Compound, Space group, Theory, Result
tetragonal PdPt5Cu4 intermetallic, "P4/mmm, #123", r2SCAN meta-GGA, ⟨V_Bader⟩(Pd) 14.0 Å³; ⟨V_Bader⟩(Pt) 16.8 Å³; ⟨V_Bader⟩(Cu) 10.1 Å³
monoclinic Cu5Se4O12Cl2, "P2_1/c, #14", HSE06 hybrid DFT, calculated bandgap energy 3.39 eV
tetragonal Ba2Mg4GaSi3 (barium magnesium gallium silicide), "P-4m2, #115", r2SCAN meta-GGA, CIE 1976 lightness 70; color coordinate a* -3; CIELAB b* -7; chroma C* 8
orthorhombic MgCoGa4 intermetallic, "Pmma, #51", r2SCAN meta-GGA, elastic modulus c11 173 GPa; elastic modulus c12 49.9 GPa; elastic modulus c13 57.6 GPa; elastic modulus c22 140 GPa; elastic modulus c23 78.0 GPa; elastic modulus c33 145 GPa
monoclinic PbH3SBr3, "Cm, #8", HSE06 hybrid DFT, calculated bandgap energy 3.54 eV
triclinic PuRb2Br4F2, "P-1, #2", r2SCAN+U, nearest-neighbour Pu–F distance 2.11 Å; nearest-neighbour Pu–Br distance 2.79 Å; nearest-neighbour Rb–F distance 2.88 Å
rhombohedral ScHf4Zr3N8 (scandium hafnium zirconium nitride), "R-3m, #166", r2SCAN meta-GGA, spectral extent of optical hyperbolicity 0.00 eV; mean imaginary part of the interband dielectric function from 800 to 2500 nm 17
tetragonal LiSc2Mg5 intermetallic, "I4/mmm, #139", r2SCAN meta-GGA, average Li Bader charge 0.84 e; average Sc Bader charge 0.81 e; average Mg Bader charge -0.49 e
tetragonal Pd2AuBi2 intermetallic, "P4/mbm, #127", r2SCAN meta-GGA, (ρλ)_max (worst transport axis) 20.7 ×10⁻¹⁶ Ω m²
orthorhombic Ta3Nb4Pd intermetallic, "Pmmm, #47", r2SCAN meta-GGA, shear modulus 55.2 GPa; elastic modulus (E) 151 GPa; Poisson's ratio ν 0.37; theoretical density 12 g/cm^3; K 193 GPa; universal anisotropy index A^U 0.03
tetragonal samarium oxide bromide, "P4/nmm, #129", r2SCAN+rVV10, m_e* 0.74 m_e
cubic Ta6RhSn intermetallic, "Pm-3, #200", r2SCAN meta-GGA, Fermi-level DOS projected onto Ta 5d orbitals (per eV per Ta atom) 1.05; Fermi-level DOS projected onto Rh 4d orbitals (per eV per Rh atom) 0.59; Fermi-level DOS projected onto Sn 5s orbitals (per eV per Sn atom) 0.044; Fermi-level DOS projected onto Sn 5p orbitals (per eV per Sn atom) 0.22
C14H11CdClN4S, P-1, r2SCAN+rVV10, m_e* 9.10 m_e
Cr2SiO4, Fddd, r2SCAN+U, maximum integrated spin magnetization within an atomic sphere 2.99 μB; energy difference E_non-AM − E_AM between the most stable non-altermagnetic and altermagnetic orders -2.4 meV per magnetic atom
monoclinic C14H10N2O, "P2_1, #4", r2SCAN+rVV10, average C Bader charge 0.18 e; average H Bader charge 0.13 e; average O Bader charge -1.21 e; average N Bader charge -1.31 e
tetragonal ScTi2GaN (scandium titanium gallium nitride), "P4/mmm, #123", r2SCAN meta-GGA, (ρλ)_max (worst transport axis) 16.8 ×10⁻¹⁶ Ω m²; transport spin polarisation -17 %